Computed values

According to DFT-r2SCAN, Mg(ClO4)2·4H2O [C2/m] has an electronic dielectric permittivity εel (r2SCAN meta-GGA) of 2.25.

According to DFT-r2SCAN, orthorhombic K2Li4Te3 [#62] has an electronic dielectric permittivity εel (r2SCAN meta-GGA) of 4.27.

According to DFT-r2SCAN, hexagonal BeH5K3 [#186] has an electronic dielectric permittivity εel (r2SCAN meta-GGA) of 2.65.

At the DFT-r2SCAN level, rhombohedral H6K4Mg [#167] shows an electronic dielectric permittivity εel (r2SCAN meta-GGA) of 2.78.

At the DFT-r2SCAN level, rhombohedral InNaS2 [#166] shows an electronic dielectric permittivity εel (r2SCAN meta-GGA) of 5.34.

According to DFT-r2SCAN, ScBr3 [R-3c] has an electronic dielectric permittivity εel (r2SCAN meta-GGA) of 4.60.

At the DFT-r2SCAN level, orthorhombic Mg2P2O7·2H2O [#44] shows an electronic dielectric permittivity εel (r2SCAN meta-GGA) of 2.39.

At the DFT-r2SCAN level, rhombohedral BH7K4 [#160] shows an electronic dielectric permittivity εel (r2SCAN meta-GGA) of 2.51.

At the DFT-r2SCAN level, orthorhombic Ba2Lu2O5 [#55] shows an electronic dielectric permittivity εel (r2SCAN meta-GGA) of 3.91.

According to DFT-r2SCAN, LuAgTe2 [P3m1] has an electronic dielectric permittivity εel (r2SCAN meta-GGA) of 8.74.

According to DFT-r2SCAN, tetragonal H4K2Na2Pd [#107] has an electronic dielectric permittivity εel (r2SCAN meta-GGA) of 5.17.

According to DFT-r2SCAN, ZnAlPSe [Pbam] has an electronic dielectric permittivity εel (r2SCAN meta-GGA) of 6.77.

At the DFT-r2SCAN level, orthorhombic Ag2CaGeS4 [#23] shows an electronic dielectric permittivity εel (r2SCAN meta-GGA) of 6.28.

At the DFT-r2SCAN level, orthorhombic AlF4Na [#63] shows an electronic dielectric permittivity εel (r2SCAN meta-GGA) of 1.83.

According to DFT-r2SCAN, rhombohedral N5Y3Zn3 [#160] has an electronic dielectric permittivity εel (r2SCAN meta-GGA) of 7.90.

At the DFT-r2SCAN level, wurtzite CdS [P63mc] shows an electronic dielectric permittivity εel (r2SCAN meta-GGA) of 5.38. As measured, it has an electronic permittivity of 5.26.

According to DFT-r2SCAN, rhombohedral AlGaGe2Te2 [#160] has an electronic dielectric permittivity εel (r2SCAN meta-GGA) of 9.23.

According to DFT-r2SCAN, rhombohedral CaCl3Cs [#167] has an electronic dielectric permittivity εel (r2SCAN meta-GGA) of 2.66.

At the DFT-r2SCAN level, GeMgO3 ilmenite shows an electronic dielectric permittivity εel (r2SCAN meta-GGA) of 3.38.

At the DFT-r2SCAN level, rhombohedral C4CuNa3 [#160] shows an electronic dielectric permittivity εel (r2SCAN meta-GGA) of 2.82.

According to DFT-r2SCAN, orthorhombic BiISe [#62] has an electronic dielectric permittivity εel (r2SCAN meta-GGA) of 9.64.

According to DFT-r2SCAN, tetragonal ClHSr [#129] has an electronic dielectric permittivity εel (r2SCAN meta-GGA) of 3.36.

According to DFT-r2SCAN, orthorhombic AgCl2Cs [#63] has an electronic dielectric permittivity εel (r2SCAN meta-GGA) of 3.10.

At the DFT-r2SCAN level, orthorhombic K2LiP2Sc [#72] shows an electronic dielectric permittivity εel (r2SCAN meta-GGA) of 5.31.